formula; space group; system; functional; remark; E_ad of H using RPBE [eV]; energy of adsorption of OH (GGA-RPBE) [eV]; H adsorption energy minus OH adsorption energy (RPBE) [eV]
L12 Pt3In; Pm-3m, No. 221; (111) surface plane; RPBE; -; -0.47; 0.79; -1.26
Mn5Ga3; Cmmm; (221) surface; RPBE; relaxed again into space group Amm2; -0.77; -0.74; -0.03